Calculated properties

B2CaLaNi6Pt2 (P6/mmm, #191), +1% biaxial strain in the (0001) plane / r²SCAN / density of states N(E) averaged over approximately E_F ± 0.4 eV: 0.438 states/eV per atom / strain energy: 2.550 meV/atom / half-trace of the in-plane stress tensor (compression negative): 3.016 GPa
ordered NiBr0.5Cl1.5 (P1, #1), P1 order with 36% unlike pairs / r2SCAN+rVV10 / crystal density: 4.003 g/cm3 / average nearest-neighbor distance: 2.212 angstrom / a-axis lattice constant: 6.672 angstrom / lattice parameter b: 6.702 angstrom / unit-cell parameter c: 7.168 angstrom
In5AlP4Bi2 (P3m1) / r2SCAN+SOC / E_f: -0.22 eV per atom
Sr2RhAl (R3m) / PET-OMat-S (machine-learned potential) (remark: without LO-TO splitting) / highest Γ-point phonon frequency: 309 cm⁻¹
HfN8Si5 (F-43m, #216) / AM05 / harmonic mean of the directional hole effective masses: 1.349 m_e
BeHg3STe3 (Amm2, #38) / PET-OMat-S (machine-learned potential) / arithmetic mean of the Voigt and Reuss shear moduli: 16.89 GPa / Hill-averaged Young's modulus: 44.58 GPa / Poisson's ratio (Voigt–Reuss–Hill average): 0.319 / v_L (polycrystal): 3.015 km s⁻¹ / transverse wave speed c_T in a polycrystalline solid: 1.554 km s⁻¹ / Θ_D (elastic): 165.9 K
Hf-Mo-Ir compound Hf4MoIr3 (I4/mmm, #139) / r²SCAN / density of states N(E) averaged over approximately E_F ± 0.2 eV: 0.336 states/eV per atom / arithmetic mean of the Voigt and Reuss shear moduli: 93.15 GPa / Hill-averaged Young's modulus: 243.8 GPa / c11: 340.6 GPa / c12: 166.1 GPa / c13: 129.5 GPa
W-Cu-Al compound WCuAl (Imma, #74) / PET-OMAD-S (machine-learned potential) (remark: without LO-TO splitting) / highest Γ-point phonon frequency: 544 cm⁻¹
zinc aluminum selenide Zn3Al2Se6 (R3, #146) / HSE / calculated minimum direct band gap: 2.845 eV
scandium palladium silicide ScPd6Si2 (P-62m, #189) / GGA-PBEsol / frequency of the lowest Γ-point optical mode (negative values denote imaginary frequencies): 34.46 cm⁻¹
CaO6SeZr (P312, #149), on the lattice of CaZrTeO6 / GGA-PBEsol / calculated band gap: 1.65 eV
C4H12F4O2S2Sn2 (P-1, #2) / HSE06+BSE / E_b^exc of the direct-exciton ground state: 1.753 eV / lowest bright exciton energy: 3.599 eV / refractive index at 589 nm including excitonic effects: 1.906
F4GeIn2 (I4/mmm, #139) / HSE / strong optical absorption onset E_onset at 10 μm⁻¹: 2.587 eV / reflectivity at 589 nm: 23.77 % / optical constant n at 589 nm: 2.903 / imaginary part of the refractive index at 589 nm: 0.001 / optical constant n at 193 nm: 1.533 / imaginary part of the refractive index at 193 nm: 0.909
Bi4SiTe7 (P-3m1, #164) / r2SCAN+rVV10 / m_e*: 0.15 m_e
ordered GaP0.875As0.125 (Fmm2, #42) / MACE-MPA-0+D3(BJ) (machine-learned potential) / cell volume per atom: 20.5 Å³ per atom
CuAsO4 (C2/m) / sX-LDA / calculated minimum direct band gap: 2.698 eV
Ag-Cu-Al compound Ag2CuAl4 (R3m, #160), -1% biaxial strain in the (0001) plane / r²SCAN / cell volume per atom: 15.3 Å³ per atom
Cu-Ag-Sn compound Cu2AgSn6 (C2/m, #12), on the lattice of Au2AgSn6 / DFT-LDA (remark: doubtful: the k-mesh, or the interpolation on it, may be too coarse) / density of states N(E) averaged over approximately E_F ± 0.2 eV: 0.418 states/eV per atom
Nb-V-Ir compound NbVIr10 (C2/m, #12) / SCAN+rVV10 / E_f: -0.43 eV per atom
AlAsCsH (P3m1, #156), +1.6% biaxial strain in the (0001) plane / HSE / a-axis lattice constant: 4.211 angstrom / unit-cell parameter c: 6.603 angstrom / crystal density: 3.862 g/cm3 / average nearest-neighbor distance: 2.160 angstrom / shortest As–neighbor distance in the first coordination shell: 2.535 angstrom / first-shell As bond distance (max.): 2.535 angstrom
Ag-Co-Au compound Ag2CoAu9 (C2/m, #12) / PBEsol+SOC / magnetization M: 0.15 μB/atom
Mn-Ir-Sn compound MnIr2Sn (Fm-3m, #225), on the lattice of MnIr2Ga / AM05 / magnetization M: 1.20 μB/atom
Ga3N2P (Cmc21, #36) / HSE / cell volume per atom: 13.9 Å³ per atom
chromium germanide Cr7Ge (Pm-3, #200) / MS-PBEl / density of states N(E) averaged over approximately E_F ± 0.2 eV: 0.719 states/eV per atom